Computed values

Compound & Symmetry & System & Theory & Remark & Result \\
\hline
ordered Hf$_{0.75}$Zr$_{0.25}$C & P4/mmm & - & HSE & - & density of states within about 0.2 eV of the Fermi level 0.081 states/eV per atom \\
MgNiCuZn & F$\bar{4}$3m & - & LDA & - & density of states within about 0.2 eV of the Fermi level 0.392 states/eV per atom; mean Fermi velocity 8.241 10⁵ m/s; shear modulus (Hill average) 53.01 GPa; Young's modulus (Hill average) 141.1 GPa; elastic constant C11 162.1 GPa; elastic constant C12 127.6 GPa \\
TiMo$_{2}$Si$_{2}$C$_{5}$ & P3m1 & - & GGA-PBEsol & - & density of states within about 0.2 eV of the Fermi level 0.360 states/eV per atom \\
Mg$_{2}$Sc$_{2}$Ag$_{3}$ & R$\bar{3}$m & - & r²SCAN & - & density of states within about 0.2 eV of the Fermi level 0.505 states/eV per atom \\
Co$_{2}$FeZn & P4/mmm & - & HSE & doubtful: it relaxed to a cell whose proportions differ from the given one's by over 8% & density of states within about 0.2 eV of the Fermi level 0.275 states/eV per atom; spin polarisation near the Fermi level -12.53 %; shear modulus (Hill average) 57.00 GPa; Young's modulus (Hill average) 148.9 GPa; elastic constant C11 273.9 GPa; elastic constant C12 -13.00 GPa \\
Li2PtSb & F-43m & - & SCAN & - & density of states within about 0.2 eV of the Fermi level 0.281 states/eV per atom; mean Fermi velocity 8.781 10⁵ m/s \\
Mg$_{2}$In & I4/mmm & - & optB88-vdW & doubtful & density of states within about 0.2 eV of the Fermi level 0.388 states/eV per atom \\
TiRu$_{3}$C$_{2}$N$_{2}$ & I4/mmm & - & r²SCAN-L & - & density of states within about 0.2 eV of the Fermi level 0.971 states/eV per atom \\
Ni$_{3}$Sn & I4/mmm & (110) biaxial strain, ε = -1% & WC & - & density of states within about 0.2 eV of the Fermi level 0.635 states/eV per atom; mean Fermi velocity 4.038 10⁵ m/s \\
Sc2AsSe & Pmmn & - & GGA-PBEsol & - & density of states within about 0.2 eV of the Fermi level 0.360 states/eV per atom; shear modulus (Hill average) 56.54 GPa; Young's modulus (Hill average) 140.2 GPa; Poisson's ratio (Hill average) 0.240; longitudinal speed of sound in a polycrystal 5.692 km/s; transverse speed of sound in a polycrystal 3.329 km/s \\
fluorite-type CoSi2 & Fm-3m & -2% uniaxial strain along [111] & LDA & - & density of states within about 0.2 eV of the Fermi level 0.333 states/eV per atom; mean Fermi velocity 7.528 10⁵ m/s; energy relative to the unstrained cell 4.414 meV/atom; uniaxial stress, positive in tension -5.577 GPa \\
NbTi$_{2}$Mo$_{5}$ & I4/mmm & at the lattice parameters of NbW$_{2}$Mo$_{5}$ & HSE & - & density of states within about 0.2 eV of the Fermi level 0.969 states/eV per atom \\
CoAg$_{5}$ & Cmmm & at the lattice parameters of PtAg$_{5}$ & GGA-PBEsol & - & density of states within about 0.2 eV of the Fermi level 0.761 states/eV per atom; spin polarisation near the Fermi level -62.05 %; largest spin moment on one atom 1.765 μB \\
K2NaAuF6 & Fm-3m & - & r²SCAN & doubtful: a missing or small moment may come from starting with too little spin, or none & density of states within about 0.2 eV of the Fermi level 0.912 states/eV per atom \\
ordered Sn$_{0.5}$Ge$_{0.25}$Si$_{0.25}$ & R3m & - & GGA-PBEsol & - & density of states within about 0.2 eV of the Fermi level 0.115 states/eV per atom; shear modulus (Hill average) 30.25 GPa; Young's modulus (Hill average) 76.67 GPa; elastic constant C11 97.30 GPa; elastic constant C12 36.58 GPa; elastic constant C13 29.06 GPa \\
ZrTa$_{2}$NbSi$_{2}$ & Cm & - & LDA & - & density of states within about 0.2 eV of the Fermi level 0.631 states/eV per atom \\